Simulation summary

r2SCAN+U shifted to the HSE06 gap predicts that rhombohedral Fe<sub>3</sub>CrSb<sub>2</sub>(PO<sub>4</sub>)<sub>6</sub> (R3) has a refractive index n (λ → ∞) of 1.81, a high-frequency relative permittivity of 3.28, an optical constant n at 589 nm of 1.86, a long-wavelength refractive-index anisotropy of 0.048, a Δn at 589 nm of 0.050 and an Abbe number V<sub>d</sub> of 23.
r2SCAN shifted to the HSE06 gap+SOC gives trigonal RbSrBiBr<sub>6</sub> (P-31c) a refractive index n (λ → ∞) of 1.90, a high-frequency relative permittivity of 3.62, an optical constant n at 589 nm of 2.00, a long-wavelength refractive-index anisotropy of 0.011, a Δn at 589 nm of 0.013 and an Abbe number V<sub>d</sub> of 11.
r2SCAN shifted to the HSE06 gap predicts that monoclinic Cu<sub>4</sub>PtO<sub>5</sub> (P2/m) has a refractive index n (λ → ∞) of 2.76, a high-frequency relative permittivity of 7.62, an optical constant n at 589 nm of 3.34, a long-wavelength refractive-index anisotropy of 0.335, a Δn at 589 nm of 0.793 and an E<sub>onset</sub> (direct absorption, α = 1/μm) of 2.16 eV.
r2SCAN shifted to the HSE06 gap gives orthorhombic CuBSeS (I2<sub>1</sub>2<sub>1</sub>2<sub>1</sub>) a refractive index n (λ → ∞) of 2.77, a high-frequency relative permittivity of 7.66, an optical constant n at 589 nm of 2.95, a long-wavelength refractive-index anisotropy of 0.056, a Δn at 589 nm of 0.071 and an E<sub>onset</sub> (direct absorption, α = 1/μm) of 3.12 eV.